DFT results

trigonal Ag4 Al5 Ni1 (P3m1, No. 156) (-1% (0001) biaxial strain) was studied in r2SCAN, where its V/N equals 15.4 Å³/atom.